Simulation summary

According to r²SCAN, In (R-3m) has an average DOS within approximately ±0.4 eV of the Fermi level of 0.382 states/eV per atom.

At the PBE level, Al6NbTa (Cmmm) shows an average DOS within approximately ±0.4 eV of the Fermi level of 0.175 states/eV per atom, a modulus of rigidity (Hill average) of 104.8 GPa, a VRH-averaged elastic modulus E of 247.8 GPa, a mixing energy relative to TaAl3 and NbAl3 in the I4/mmm structure of -1.037 meV atom⁻¹, a Poisson's ratio νH in the Hill approximation of 0.182 and an isotropic aggregate VP of 6.896 km s⁻¹.

At the rSCAN level, AuCuSc2 (P4/mmm) shows an average DOS within approximately ±0.4 eV of the Fermi level of 0.692 states/eV per atom.

According to PBEsol, Nb3TiC4 (Pm-3m) has an average DOS within approximately ±0.4 eV of the Fermi level of 0.336 states/eV per atom and a highest zone-center phonon frequency of the computed cell of 616.1 1/cm.

According to r²SCAN, Al2TiB6 (R-3m) has an average DOS within approximately ±0.4 eV of the Fermi level of 0.219 states/eV per atom and a mixing energy relative to TiB2 and AlB2 in the P6/mmm structure of 59.71 meV atom⁻¹.

According to LAK, hcp Mg (P63/mmc) has an average DOS within approximately ±0.4 eV of the Fermi level of 0.346 states/eV per atom.

At the PBE level, AlB2-type HfB2 (P6/mmm) shows an average DOS within approximately ±0.4 eV of the Fermi level of 0.089 states/eV per atom.

According to PBEsol, PbY3S4 (Pm-3m) has an average DOS within approximately ±0.4 eV of the Fermi level of 0.419 states/eV per atom, a modulus of rigidity (Hill average) of 42.97 GPa, a VRH-averaged elastic modulus E of 110.8 GPa, a highest zone-center phonon frequency of the computed cell of 258.2 1/cm, a mixing energy relative to YS and PbS in the Fm-3m structure of 104.9 meV atom⁻¹ and a Poisson's ratio νH in the Hill approximation of 0.289.

According to LAK, W (Im-3m) has an average DOS within approximately ±0.4 eV of the Fermi level of 0.375 states/eV per atom.

At the PW91 level, Pb3Ag (Pm-3m) shows an average DOS within approximately ±0.4 eV of the Fermi level of 0.419 states/eV per atom.

At the LDA level, BiNiSe (P213) shows an average DOS within approximately ±0.4 eV of the Fermi level of 0.465 states/eV per atom.

According to PBE, Mg3Li5 (Cmmm) has an average DOS within approximately ±0.4 eV of the Fermi level of 0.456 states/eV per atom, a modulus of rigidity (Hill average) of 10.72 GPa, a VRH-averaged elastic modulus E of 27.72 GPa, a highest zone-center phonon frequency of the computed cell of 354.9 1/cm, a Poisson's ratio νH in the Hill approximation of 0.293 and an isotropic aggregate VP of 5.753 km s⁻¹.

According to optB88-vdW, B2 TiOs (Pm-3m) has an average DOS within approximately ±0.4 eV of the Fermi level of 0.233 states/eV per atom.

At the PBE level, Na (Im-3m) shows an average DOS within approximately ±0.4 eV of the Fermi level of 0.473 states/eV per atom, a modulus of rigidity (Hill average) of 2.70 GPa, a VRH-averaged elastic modulus E of 7.26 GPa, an elastic constant C11 of 8.67 GPa, an elastic constant C12 of 7.32 GPa and an elastic constant C44 of 6.14 GPa. When Na (Im-3m) is measured, the shear modulus is 2.53 GPa (bcc, 298 K), the Young's modulus is 6.8 GPa (bcc, 298 K), the C11 is 7 GPa (bcc, single crystal, 298 K), the C12 is 6.2 GPa (bcc, 298 K) and the C44 is 4.2 GPa (300 K).

At the LAK level, γ-AlTi (P4/mmm) shows an average DOS within approximately ±0.4 eV of the Fermi level of 0.772 states/eV per atom.

At the LDA level, RhAgMg2 (Fm-3m) shows an average DOS within approximately ±0.4 eV of the Fermi level of 0.370 states/eV per atom, a highest zone-center phonon frequency of the computed cell of 301.3 1/cm and a mixing energy relative to MgRh and MgAg in the Pm-3m structure of -27.03 meV atom⁻¹.